r2SCAN+rVV10 run on trigonal YGaBr (P-3m1) finished: bandwidth of hyperbolic dispersion = 0.00 eV, metric chroma (C*) = 13, L* colour parameter = 73, a* = 1, yellowness (b*) = 13, planar-surface α_s = 61 %